First-principles data

KLaSiSe4 [P21]
functional: DFT-HSE06
high-frequency dielectric constant: 4.90
real part of the refractive index: 2.21
double refraction: 0.269
reflectance in the transparent region below the gap: 0.143
optical polarizability: 27.2 Å³ per formula unit

SrPdRuO6 [P312, #149]
functional: DFT-HSE06
high-frequency dielectric constant: 6.85
real part of the refractive index: 2.62
double refraction: 0.963
reflectance in the transparent region below the gap: 0.200
optical polarizability: 19.6 Å³ per formula unit